Calculated properties

| crystal | symmetry | system | theory | remark | ω_max(Γ) [cm⁻¹] |
|---|---|---|---|---|---|
| hexagonal close-packed Ru | - | - | GFN1-xTB (tight binding) | without LO-TO splitting | 196 |
| S3Se5 | P1 | at 2 GPa | HSE06+D3 | without LO-TO splitting | 432 |
| Mg4PbSe2Te3 | C2/m | - | PBEsol | without LO-TO splitting | 244 |
| AuTiZn2 | P4/mmm | - | PBEsol | without LO-TO splitting | 261 |
| Ge2La2Se | R-3m | at 4 GPa | PBEsol | without LO-TO splitting | 223 |
| FeNb5 | Cmmm | - | r2SCAN | without LO-TO splitting | 236 |
| Ga2InN4Y | I-4 | - | PBEsol | without LO-TO splitting | 623 |
| Na2Cu2ZrSe4 | C2/m | - | r2SCAN | without LO-TO splitting | 227 |
| ClFO6S2Sc2 | Pm | - | PBEsol | without LO-TO splitting | 1023 |
| CuHfPtZn | F-43m | - | GAM | without LO-TO splitting | 184 |
| SrTl2P2 | P63/mmc | - | PBEsol | without LO-TO splitting | 243 |
| NBrCl | P-1 | +2.4% biaxial strain in the (100) plane | HSE06+D3 | without LO-TO splitting | 2548 |
| GaInO3 | Cmc21 | - | r2SCAN+D3(BJ) | without LO-TO splitting | 725 |
| Si5Sn | Imm2 | - | GFN1-xTB (tight binding) | without LO-TO splitting | 479 |
| CrNb6 | C2/m | +1% axial strain along [100] at fixed cross-section | PBEsol | without LO-TO splitting | 231 |
| Cu2Sb-type MnAlGe | P4/nmm | - | MACE-MPA-0 (machine-learned potential) | without LO-TO splitting | 297 |
| Cl6Na2RbRh | R3 | - | PET-OMat-S+D3(BJ) (machine-learned potential) | without LO-TO splitting | 306 |
| AsTe2Tl | R3m | - | PBEsol | without LO-TO splitting | 173 |
| KGaBr3 | C2/m | on the lattice of RbGaBr3 | PBEsol | without LO-TO splitting | 303 |
| AlCaGaS4 | Cmcm | - | PET-MAD-S 1.6 (machine-learned potential) | without LO-TO splitting | 462 |
| CTa2Zn | R3m | - | PBEsol | without LO-TO splitting | 699 |
| CuMgPt6 | Fm-3m | - | PBEsol | without LO-TO splitting | 298 |
| Al4Pt2Ru | R-3m | under uniaxial strain of +1% in the [0001] direction | r2SCAN | without LO-TO splitting | 352 |
| pyrochlore Lu2Ti2O7 | Fd-3m | +1% uniaxial strain along [001], other dimensions held | PBEsol | without LO-TO splitting | 779 |